{"formula": "Sc₂TiCo₅B₂", "sg": "P4/mbm", "xc": "r2SCAN+rVV10", "magnetic moment [Bohr magnetons per atom]": 0.02}
{"formula": "chalcopyrite CuGaS2", "sg": "I-42d", "xc": "HSEsol", "magnetic moment [Bohr magnetons per atom]": 0.00}
{"formula": "Cs₂SnSe₃", "sg": "C2/m", "xc": "r2SCAN+rVV10", "magnetic moment [Bohr magnetons per atom]": 0.00}
{"formula": "Sr₃P₁₄", "sg": "P2₁/c", "xc": "DFT-r2SCAN", "magnetic moment [Bohr magnetons per atom]": 0.00}
{"formula": "Hf₂GeSi", "sg": "Amm2", "xc": "DFT-r2SCAN", "magnetic moment [Bohr magnetons per atom]": 0.00}
{"formula": "Li2SrZn2Si2", "sg": "R-3m", "xc": "DFT-PBEsol", "magnetic moment [Bohr magnetons per atom]": 0.00}
{"formula": "V5S8", "sg": "C2/m", "xc": "r2SCAN+rVV10", "magnetic moment [Bohr magnetons per atom]": 0.00}
{"formula": "Pd₂Au₃In₃", "sg": "Pbam", "xc": "r2SCAN+rVV10", "magnetic moment [Bohr magnetons per atom]": 0.00}